First-principles data

Formula & Space group & System & Theory & V/N [A^3/atom] \\
\hline
AlPbP & P3m1 & - & PET-MAD-S 1.6 (machine-learned potential) & 25.7 \\
VMo2CrO6 & R3 & external pressure of 8 GPa & r2SCAN+rVV10 & 9.4 \\
Ir5Al4Ge & P4/mmm & [110] axis strained uniaxially by -1% & PBEsol & 13.6 \\
NbRh2Al3 & P4/mmm & - & PBEsol & 14.2 \\
LaNi3Zn2 & P6/mmm & - & PBEsol & 14.9 \\
Al3Ga2P3Se3 & Pmm2 & - & SCAN+rVV10 & 22.2 \\
LaAuSe2 & C2/m & - & rMS-RPBEl & 32.4 \\
Hg2SnSiAs4 & I-42m & - & PBEsol & 26.0 \\